DFT results

Formula; Case; Method; Remark; Result
O vacancy with added H near the interface of monoclinic HfO2(001) on amorphous SiO2; distance to interface 1 = 0.2 Å, in m-HfO2; HSE06; "one site in one model; the defect moves or rebonds away from this site; the passivant doesn't stay bonded at the defect; includes a wider rearrangement of the stack; its depth differs with its charge; not checked against measurements"; passivation reaction energy (negative if exothermic) exchanging atoms with H2 molecules (Fermi level at mid-gap of monoclinic HfO2) 0.00 eV
Si vacancy with added H near the interface of SiO2 on Si(001) (model 3); Si side of interface 1, d = 3.4 Å; HISS; "one site in one model; a nearby site is lower; a lower state of another sort isn't counted; includes a wider rearrangement of the stack; its rebonding leaves an atom further out short of a bond; not checked against measurements"; ΔE_rxn for passivation (ref. molecular H2, E_F at Si midgap, neg. = exothermic) -0.83 eV
a Si vacancy with added 4 H near the interface of Si3N4 on Si(001); 3.8 Å into the Si from interface 1; HSE06; "one site in one model; the defect moves or rebonds away from this site; includes a wider rearrangement of the stack; the carrier is trapped on other atoms nearby; not checked against measurements"; ΔE_rxn for passivation (ref. molecular H2, E_F at Si midgap, neg. = exothermic) -2.81 eV